DFT results

low-density a-InGaZnO4 (ρ = 5.53 g/cm³), Ga atom (bonded to 4 O; 3.67 Å from the defect) at interstitial H (charge -1; as H on metal; nearest metals Zn at 1.6 Å, Zn at 1.7 Å, In at 3.2 Å, In at 3.4 Å and Zn at 3.4 Å)
functional: r2SCAN meta-GGA
remark: not checked against measurements; a learned potential made the glass; usually not the lowest form at this charge; without the cell's charged background, about 0.2 eV higher per unit of positive charge; with the core hole its sign may differ
initial-state contribution to the Ga 1s binding energy shift from the average over Ga atoms in the defect-free film: -0.15 eV
initial-state Ga 1s core-level binding energy shift relative to the same atom in the defect-free structure: 0.07 eV